| Compound | Symmetry | System | Method | Result |
|---|---|---|---|---|
| ordered In₀.₂Ga₀.₈P₀.₄As₀.₆ | R3m, rhombohedral | +1.2% biaxial strain in the (0001) plane | DFT-r2SCAN | elastic strain energy 3.356 meV/atom; ⟨σ_∥⟩ (tension positive) 1.922 GPa |
| CuZn₂GaTe₄ | I4̄2m, tetragonal | -1.6% biaxial strain in the (100) plane | DFT-PBEsol | elastic strain energy 3.163 meV/atom; ⟨σ_∥⟩ (tension positive) -1.180 GPa |
| K₂SrSnS₄ | I4̄2m, tetragonal | -4.5% biaxial strain in the (001) plane | SevenNet-0+D3(BJ) (machine-learned potential) | elastic strain energy 17.74 meV/atom; ⟨σ_∥⟩ (tension positive) -2.656 GPa |
| zinc-blende CdS | - | -0.75% uniaxial strain along [111] | DFT-r2SCAN | elastic strain energy 0.369 meV/atom; σ_uniaxial (tensile > 0) -0.500 GPa |
| MgO | Fm3̄m, cubic | -1% uniaxial strain along [001] | rigid-ion Morse (force field) | elastic strain energy 0.746 meV/atom; σ_uniaxial (tensile > 0) -2.551 GPa |
| ordered Al₀.₂₅In₀.₇₅P₀.₇₅Sb₀.₂₅ | Pm, monoclinic | +2.4% uniaxial strain along [100], other dimensions held | r2SCAN+SOC | elastic strain energy 4.385 meV/atom; σ_uniaxial (tensile > 0) 2.203 GPa |
| Ti₂VSi₂ | P4/mbm, tetragonal | +1% uniaxial strain along [110], other dimensions held | MACE-MPA-0 (machine-learned potential) | elastic strain energy 1.315 meV/atom; σ_uniaxial (tensile > 0) 2.852 GPa |
| Cs2AgAuTe2 | P-6m2 | -0.5% uniaxial strain along [0001] | DFT-r2SCAN | elastic strain energy 0.092 meV/atom; σ_uniaxial (tensile > 0) -0.158 GPa |
| PbS₂ | I4/mcm, tetragonal | +2.4% uniaxial strain along [100] | PET-OMAD-S (machine-learned potential) | elastic strain energy 1.803 meV/atom; σ_uniaxial (tensile > 0) 1.059 GPa |
| zinc-blende CdSe | - | -1% uniaxial strain along [110] | MACE-MPA-0+D3(BJ) (machine-learned potential) | elastic strain energy 0.287 meV/atom; σ_uniaxial (tensile > 0) -0.318 GPa |
| ordered Ga₀.₅Al₀.₅N | R3̄m, rhombohedral | +2.4% uniaxial strain along [11-20] | DFT-PBEsol | elastic strain energy 6.790 meV/atom; σ_uniaxial (tensile > 0) 10.02 GPa |
| Ba₂SrCl₆ | P6̄2m, hexagonal | +3% shear strain between [1-100] and [0001] | DFT (LDA) | elastic strain energy 1.734 meV/atom; shear stress 0.719 GPa |
| Hf₂GeN₄ | I4̄2d, tetragonal | +2.4% uniaxial strain along [001] | BEEF-vdW | elastic strain energy 4.519 meV/atom; σ_uniaxial (tensile > 0) 4.615 GPa |
| Pb₄CdSTe₄ | R3m, rhombohedral | +2.4% shear strain between [11-20] and [1-100] | DFT-r2SCAN | elastic strain energy 0.751 meV/atom; shear stress 0.315 GPa |
| Cs₂RbTlCl₄ | I4/mmm, tetragonal | -2% uniaxial strain along [001] | PBEsol+D3(BJ) | elastic strain energy 2.514 meV/atom; σ_uniaxial (tensile > 0) -1.170 GPa |
| SiC | P6̄m2, hexagonal | +1% uniaxial strain along [11-20] | vdW-DF3-opt1 | elastic strain energy 1.884 meV/atom; σ_uniaxial (tensile > 0) 4.544 GPa |